We ran r2SCAN with spin–orbit coupling on negative charge carriers (e⁻) in tetragonal Bi₂Cu₂O₂SeS (#99) (remark: The undoped crystal's own electrons and holes change the coefficient by 10 μV/K or more up to 10¹⁹ per cm³ at 600 K and up to 10¹⁹ at 900 K, and the second set's often at heavier doping and lower temperature too. Those values hang on the gap, and on giving electrons and holes the same relaxation time. r2SCAN usually makes a gap too narrow. HSE06 gives these bands a gap of 0.82 eV) and found that its highest power factor normalised by the relaxation time at room temperature is 8.7 ×10¹⁰ W/(m K² s), its highest power factor normalised by the relaxation time at 600 K is 29 ×10¹⁰ W/(m K² s) and its highest power factor normalised by the relaxation time at 900 K is 51 ×10¹⁰ W/(m K² s). When triclinic CsSnSe₃ (#2) is calculated with r2SCAN+rVV10, the dNN(Se–Se) is 2.40 Å, the nearest-neighbour bond length d(Sn–Se) is 2.54 Å and the nearest-neighbour bond length d(Cs–Se) is 3.63 Å.